DFT results

chain-C6 adsorbed on Si-terminated C54-TiSi2(111), chain-C6: a chain of bare carbon atoms
functional: optB88-vdW//rev-vdW-DF2
remark: the same calculation in rev-vdW-DF2 missed its lab check; the surface itself rearranges
ΔE_form (ref. CH₄(g) and H₂(g)): 9.84 eV

O-vacancy defect in a-In-Ga-Zn-O of metal composition In:Ga:Zn = 1:1:4 (atomic), 156-atom supercell, sample 1
functional: HSE06 + transition-state theory with r2SCAN prefactors
remark: a learned potential made the glass; not checked against measurements
log₁₀(D / cm² s⁻¹) at 100 °C for EF = E_CBM, including trapping at q = 0: -24.2
log₁₀(D / cm² s⁻¹) at 200 °C for EF = E_CBM, including trapping at q = 0: -19.4
log₁₀(D / cm² s⁻¹) at 300 °C for EF = E_CBM, including trapping at q = 0: -16.3
log₁₀(D / cm² s⁻¹) at 400 °C for EF = E_CBM, including trapping at q = 0: -14.1

reduced-density amorphous InGaZnO₄ (ρ = 4.75 g cm⁻³), In atom (bonded to 5 O; to 6 O without the defect; 2.54 Å from the defect) at an O vacancy holding one H (charge +1; as H on metal; the missing O was bonded to 2 In, 1 Ga and 1 Zn; nearest metals Ga at 2.0 Å, In at 2.0 Å, In at 2.5 Å, Zn at 2.8 Å and Zn at 3.5 Å)
functional: r²SCAN
remark: such values missed their lab check, which had only other elements; a learned potential made the glass
¹¹⁵In nuclear quadrupole coupling constant (C_Q): 286 MHz
quadrupolar asymmetry: 0.43

gas-phase protolysis RuCp2 + HCOOH → Ru(HCOO)Cp + CpH
functional: PW6B95-D3(BJ)//ωB97X-D3(BJ)
remark: the same calculation in ωB97M-V missed its lab check on activation energies; the saddle lies below the separated products
enthalpy of activation at 298 K (singlet pathway, from separated reactants): 182.2 kJ mol⁻¹

amorphous Ga-Zn-O with Ga:Zn = 1:1, Zn atom (neighbours O at 1.92, 1.99 and 2.04 Å; nearest metal Ga at 2.54 Å; 1.7 Å from the defect) at an O vacancy holding one H (charge 0; as H on metal; the missing O was bonded to 1 Ga and 2 Zn; nearest metals Ga at 1.6 Å, Zn at 1.7 Å, Zn at 2.3 Å, Ga at 3.2 Å and Ga at 3.4 Å)
functional: r²SCAN
remark: not checked against measurements; a learned potential made the glass; the isotropic part lacks core polarization; this form is never the stable one in HSE06
contact hyperfine coupling to the Zn-67 nucleus: 363 MHz
smallest-magnitude principal value of the ⁶⁷Zn hyperfine tensor: 348 MHz
intermediate-magnitude principal value of the ⁶⁷Zn hyperfine tensor: 352 MHz
⁶⁷Zn HFC tensor principal value of greatest magnitude: 388 MHz

diamond cubic Si [Fd-3m], Mn on Si's site, charge 0, spin 3/2, about C3v symmetry, nucleus: Si with 4 Si at 2.34 to 2.36 Å, 5.92 Å from the atom with the most spin, mean of 3 alike
functional: r2SCAN on HSE06 geometries
remark: may be spin-contaminated
spin density integrated over the atom's Voronoi cell: 0.010 electrons

hydrogen interstitial (H_i) in a-In-Ga-Zn-O with In:Ga:Zn = 3:1:2, 168-atom supercell, sample 3
functional: HSE06
remark: a learned potential made the glass; the activation energy is too high, to judge by measurements; corrected for the glass's own relaxation
long-range migration barrier from the lowest-energy site, charge state +1: 1.38 eV

zinc selenide (ZnSe) [#216], (111) intrinsic stacking fault, stretched by 3% perpendicular to the plane, with the work term for that constant stress included
functional: LDA on r2SCAN geometries
remark: not checked against measurements
planar fault energy: 16.2 mJ/m²

Ga vacancy with added H near the interface of amorphous HfO₂ on amorphous InGa₃Zn₂O₈, 3.0 angstroms inside the InGa₃Zn₂O₈ (amorphous) from interface 1
functional: HISS
remark: one site in one model; a metastable level in HSE06; the passivant doesn't stay bonded at the defect; the defect moves or rebonds away from this site; includes a wider rearrangement of the stack; the same calculation in HSE06 missed its lab check
Fermi level above the amorphous InGa₃Zn₂O₈ VBM at which charge states +3 and +2 have equal formation energy: 1.72 eV

vanadium aluminum carbide (V₂AlC) [#194], Ru atom occupying a C lattice site
functional: PBEsol on r2SCAN geometries
remark: not checked against measurements
heat of solution of ruthenium (references: bulk Ru, diamond-phase carbon): 5.80 eV

the gas-phase reaction WOBr4 + H2 → W(O)HBr3 + HBr
functional: ωB97M-V//PBE0-D3(BJ)
remark: not checked against measurements
ΔH_rxn at 298 K: 49.0 kJ mol⁻¹
ΔGr at 298 K and 1 bar: 36 kJ mol⁻¹
ΔGr at 500 K and 1 bar: 28 kJ mol⁻¹
ΔGr at 700 K and 1 bar: 21 kJ mol⁻¹

β-Si3N4 [P63/m], Pt on Si's site, net spin 0 μB at charge 0 and 1 μB at charge -1
functional: HSE06
charge-state transition level (0/1-) referenced to the VBM: 2.06 eV
charge-state transition level (0/1-) under the CBM: 3.71 eV